{"compound": "CdSnO3", "space_group": "C2/m", "system": "ε_biax = +2% in the (010) plane", "method": "DFT (PBEsol)", "remark": "doubtful: the gap is so narrow that the bands may be inverted", "electron band mass [m_0]": 0.11}
{"compound": "2H-SiC", "space_group": "P63mc", "method": "DFT (PBEsol)", "electron band mass [m_0]": 0.35, "measured": "SiC (α, P63mc): electron mass 0.6 m_e (averaged effective mass)"}